mBEEF predicts that Pb substituting for In (site 3 of 5) in In5Ga2P7 (space group P1) (1 in 10) (remark: doubtful: it includes the strain energy of another functional's geometry) has a ΔE_sub of 1.70 eV. HSE06 gives the Ge_C defect in monoclinic Ag₂CO₃ (substitution level 1/6) (remark: doubtful: it includes the strain energy of another functional's geometry) a ΔE_sub of 0.24 eV. r2SCAN+D3(BJ) gives the Bi_Se defect in triclinic Ir1 P1 S3 Se1 (space group P1̄, No. 2) (substitution level 1/6) a ΔE_sub of 1.56 eV. r2SCAN gives the Cu_Mg defect in tetragonal Mg1 Rh1 Ru1 Zr1 (space group P4mm, No. 99) (substitution level 1/8) a ΔE_sub of 1.26 eV. r2SCAN gives Sn substituting for Ga in Y5Ir2Ga (space group Fmmm) (1 in 4) a ΔE_sub of -0.64 eV. PBEsol gives S substituting for Se in La2RhSe (space group R-3m) (1 in 7) a ΔE_sub of -0.26 eV. PBEsol predicts that the Cu_Ti defect in cubic TiAl₃ (substitution level 1/8) has a ΔE_sub of 1.56 eV. r2SCAN predicts that the Sb_Cr defect in tetragonal Cr1 Ta2 (space group I4/mmm, No. 139) (substitution level 1/9) has a ΔE_sub of 0.31 eV.